First-principles data

α-quartz SiO2, Ir interstitial (Ir_i), charge +1, spin 1, about C2 symmetry, nucleus: Ir with 2 O at 2.08 Å, part of the defect and with the most spin by DFT-HSE06 (remark: transition-metal guests' couplings missed their lab check; much of the isotropic part may be the PAW potential's error; the PAW potential made test molecules' isotropic parts too large; the orbital term is left out, and may be large; the isotropic part lacks core polarization; in a test radical the isotropic part was over 25% off the all-electron value) => isotropic ¹⁹³Ir hyperfine coupling a 431 MHz